DFT results

1. Ti$_{8}$C$_{5}$ [R$\bar{3}$m, no. 166], neutral N at an interstitial site, supercell of 26 atoms, under titanium-rich conditions: RPBE (remark: doubtful: it includes the strain energy of another functional's geometry) defect formation energy -3.2 eV
2. ScInN2 [R-3m], neutral N vacancy, under +2% of biaxial strain in the (0001) plane ({111} on the underlying cubic axes), 28-atom cell, from the pure elements: MACE-MPA-0 (machine-learned potential) defect formation energy 2.1 eV
3. α-ThSi2-type LaSi$_{2}$, neutral vacant La site, supercell of 30 atoms, under lanthanum-rich conditions: DFT-PBEsol defect formation energy 4.0 eV
4. CaCu5-type LaCu$_{5}$ [P6/mmm, no. 191], neutral interstitial Cu, supercell of 36 atoms, under lanthanum-rich conditions: DFT-r2SCAN defect formation energy 1.7 eV
5. ScHfFe$_{4}$ [F$\bar{4}$3m, no. 216], neutral vacant Fe site, vs. pure elements, 24 atoms/cell: MACE-MPA-0 (machine-learned potential) defect formation energy 2.5 eV
6. B$_{2}$NP [P3m1, no. 156], neutral P-on-N antisite defect, vs. pure elements, 36 atoms/cell: DFT-PBEsol defect formation energy 0.4 eV
7. WSSe [P$\bar{6}$m2, no. 187], neutral interstitial S, vs. pure elements, 36 atoms/cell: WC (remark: doubtful: it includes the strain energy of another functional's geometry) defect formation energy 1.7 eV
8. C15 HfZn2 [Fd-3m], neutral Zn vacancy, 24-atom cell, Zn-rich: DFT-r2SCAN (remark: doubtful: it includes the strain energy of another functional's geometry) defect formation energy 2.0 eV
9. Na$_{2}$TaNbO$_{6}$ [R3, no. 146], neutral vacant O site (site 2 of 2), vs. pure elements, 40 atoms/cell: DFT-r2SCAN (remark: doubtful: it includes the strain energy of another functional's geometry) defect formation energy 6.3 eV
10. SnGe$_{7}$ [P$\bar{4}$3m, no. 215], neutral O at an interstitial site, supercell of 32 atoms, under germanium-rich conditions: MACE-MPA-0 (machine-learned potential) (remark: doubtful) defect formation energy -1.5 eV
11. BP [Imm2, no. 44], neutral vacant P site, biaxially strained by -1.2% in the (110) plane, supercell of 32 atoms, phosphorus-rich: PET-OMat-S (machine-learned potential) defect formation energy 5.5 eV
12. W$_{2}$MoCrN$_{4}$ [P3m1, no. 156], neutral vacant Mo site, vs. pure elements, 32 atoms/cell: LAK (remark: doubtful: it includes the strain energy of another functional's geometry) defect formation energy -1.9 eV
13. Ga3AsBi2 [Cm], neutral Ga vacancy (next to 2 As and 2 Bi), 30-atom cell, from the pure elements: DFT-PBEsol defect formation energy 1.6 eV
14. TaNbCN [R3m], neutral O interstitial, 28-atom cell, from the pure elements: DFT-r2SCAN (remark: doubtful: it includes the strain energy of another functional's geometry) defect formation energy 1.6 eV
15. RbKTiCl6 [F-43m], neutral Rb interstitial, 36-atom cell, from the pure elements: SevenNet-l3i5 (machine-learned potential) defect formation energy -1.6 eV
16. 6R-TaS$_{2}$ [R3m, no. 160], neutral vacant S site (site 2 of 4), supercell of 24 atoms, under tantalum-rich conditions: vdW-DF (remark: doubtful: it includes the strain energy of another functional's geometry) defect formation energy 1.1 eV
17. Ga$_{2}$NAs [P3m1, no. 156], neutral vacant N site (site 2 of 2), vs. pure elements, 32 atoms/cell: MACE-MPA-0 (machine-learned potential) defect formation energy 1.7 eV
18. TiSiC2 [P3m1], neutral C-on-Si antisite (site 1 of 2), 32-atom cell, from the pure elements: DFT-r2SCAN defect formation energy 5.0 eV
19. AgCuIn$_{2}$Se$_{4}$ [I$\bar{4}$, no. 82], neutral vacant Ag site, vs. pure elements, 32 atoms/cell: MACE-MPA-0+D3(BJ) (machine-learned potential) defect formation energy 0.2 eV
20. InGaAl2O6 [Cm], neutral O vacancy (next to 2 Al, 1 Ga and 1 In), 30-atom cell, from the pure elements: MACE-MPA-0 (machine-learned potential) defect formation energy 4.9 eV
21. WMoAl10 [P312], neutral W-on-Al antisite (site 4 of 5), 36-atom cell, from the pure elements: DFT (LDA) (remark: doubtful: it includes the strain energy of another functional's geometry) defect formation energy 1.1 eV
22. Sc$_{3}$AlO$_{6}$ [R3, no. 146], neutral vacant O site (site 2 of 2), vs. pure elements, 40 atoms/cell: SevenNet-0 (machine-learned potential) defect formation energy 6.9 eV
23. CdHfO$_{3}$ [R32, no. 155], neutral Hf-on-Cd antisite defect, vs. pure elements, 30 atoms/cell: DFT-PBE (remark: doubtful) defect formation energy -3.6 eV
24. PtPdSi$_{2}$ [P2$_{1}$/m, no. 11], neutral vacant Si site (site 1 of 2), vs. pure elements, 32 atoms/cell: DFT-PBEsol defect formation energy 1.1 eV
25. W3MoO12 [P4], neutral Mo-on-W antisite (site 3 of 3), 32-atom cell, from the pure elements: WC (remark: doubtful: it includes the strain energy of another functional's geometry) defect formation energy 1.0 eV
26. 211 MAX phase Ti$_{2}$AlC, neutral vacant C site, vs. pure elements, 32 atoms/cell: SevenNet-l3i5 (machine-learned potential) defect formation energy 2.7 eV
27. zinc-blende GaAs [F-43m], neutral Ga-on-As antisite, 32-atom cell, As-rich: DFT-PBEsol defect formation energy 2.7 eV
28. WMoN$_{2}$ [P6$_{3}$/mmc, no. 194], neutral Mo-on-W antisite defect, vs. pure elements, 32 atoms/cell: DFT (LDA) (remark: doubtful: it includes the strain energy of another functional's geometry) defect formation energy -0.5 eV
29. InAlN2 [P3m1], neutral Al vacancy, 36-atom cell, from the pure elements: SevenNet-l3i5+D3(BJ) (machine-learned potential) defect formation energy 8.9 eV
30. Ti$_{2}$MoSi$_{6}$ [C222, no. 21], neutral O at an interstitial site, vs. pure elements, 36 atoms/cell: r2SCAN+rVV10 defect formation energy -0.5 eV
31. ZrHf3O8 [P2/m], neutral O vacancy (site 2 of 4), 24-atom cell, from the pure elements: DFT-PBE defect formation energy 6.9 eV
32. Si$_{2}$CGe [Pmc2$_{1}$, no. 26], neutral vacant Si site (site 2 of 2), vs. pure elements, 32 atoms/cell: DFT-PBEsol (remark: doubtful: it includes the strain energy of another functional's geometry) defect formation energy 1.6 eV